4H-SiC (P63mc), iron substitutional on silicon, Si(h) site, total magnetization 5 μ_B (q = -1) and 4 μ_B (q = -2) by DD-r2SCAN => transition level above valence band (-1/-2) 3.12 eV, transition level below conduction band (-1/-2) 0.38 eV
monoclinic HfO2 (P21/c), fluorine substitutional on oxygen paired with an yttrium substitutional on hafnium, lowest-energy structure taken separately for each charge by DFT-HSE06 (remark: not checked against measurements) => transition level above valence band (0/-1) 5.64 eV, pressure coefficient of the transition level's height above the valence band (0/-1) 14 meV/GPa, pressure coefficient of the transition level's depth below the conduction band (0/-1) -14 meV/GPa